Simulation summary

* CsMnInF6 (F-43m): r2SCAN+U ΔHf -2.92 eV atom⁻¹
* Hf5Sn2S12 (C2/m): r2SCAN+rVV10 binding energy Eb between chains 444 meV/Å
* Cs2NiCl6 (Fm-3m): r2SCAN meta-GGA electronic dielectric permittivity εel (r2SCAN meta-GGA) 3.65
* Na3AgS2 (Ibam), gap: HSE06, wavelength: 2000, thickness: 500: an independent-particle absorption spectrum (r2SCAN+rVV10, shifted to HSE06's gap) (remark: on HSE06's gap) absorption coefficient at 2000 nm 0.00 per μm, photovoltaic efficiency limit for an absorber thickness of 500 nm 0.3 %, Abbe coefficient 15.3